Calculated properties

At the rVV10 level, PO$_{2}$ [C2] shows a lowest optical phonon frequency at Γ (imaginary shown as negative) of 27.25 cm-1. At the PET-OMAD-S (machine-learned potential) level, SrMo$_{2}$Si$_{2}$C [P4/mmm] (shear strain of +2.4% between the [100] and [001] directions) shows a lowest optical phonon frequency at Γ (imaginary shown as negative) of 141.4 cm-1.